First-principles data

PET-OMat-S (machine-learned potential) gives CaYNi2As2 (calcium yttrium nickel arsenide) (space group P-3m1, #164) a C44 of 38.27 GPa and a ν (Hill average) of 0.291. r2SCAN predicts that a neutral Ti-on-Te antisite in Na2TiTeO6 (space group R-3) (40-atom cell) has a mean radial shift ⟨Δr⟩ of the defect's first neighbours (negative if inward) of -0.021 angstrom. HSE06 predicts that the (100) surface of Ni4ZnO5 (space group C2/m) (4.3 Å film) (remark: not the ground state; doubtful) has a computed energy gap of 1.41 eV. HISS+SOC predicts that NaSr3Sb2H(010) (space group Immm, #71) (film 12.2 angstroms in thickness) (remark: doubtful: it includes the strain energy of another functional's geometry) has a surface energy per unit area of 0.69 J/m2.